Computed values

We ran r²SCAN on HSE06 geometries on a defect pair of a C dopant on an O site and a Lu dopant on a Hf site in monoclinic hafnium(IV) oxide in P2_1/c (charge 0, spin 1/2, on the O site with 3 Hf at a mean 2.08 Å, about C1 symmetry, nucleus: Lu with 6 O at 2.15 to 2.33 Å, part of the defect, 2.86 Å from the atom with the most spin) (remark: the isotropic part lacks core polarization) and found that its isotropic hyperfine constant a_iso of lutetium-175 is -13.6 MHz and its anisotropic ¹⁷⁵Lu hyperfine constant b (A∥ = a + 2b) is -1.72 MHz.